Computed values

| Compound | Case | Theory | Remark | Result |
|---|---|---|---|---|
| amorphous SiO2 with 4.1 OH per nm² | reaction O-H* + O-Si(nPr)(OMe)2* → (O)2Si(nPr)(OMe)* + MeOH (later ligand exchange; following O-H* + Si(nPr)(OMe)3 → O-Si(nPr)(OMe)2* + MeOH; the grafted Si is bonded to one O of the surface), 1.45 nm² cell | r2SCAN+rVV10 | this method missed its lab check on barriers; one patch of a glass that a learned potential made; the saddle covers only part of the step | activation barrier 1.21 eV; reverse barrier (from the adsorbed products) 0.86 eV |
| clean Si(100)-p(2×2) with buckled dimers | reaction B2H6 → B2H5* + H*, 1.18 nm² supercell | r2SCAN+rVV10 | this method missed its lab check on barriers; a lower path may exist; other bonds change too | activation barrier (from the adsorbed state) 0.04 eV; transition-state energy (relative to the separated reactants) -0.38 eV; largest barrier from a minimum on the path itself 0.54 eV |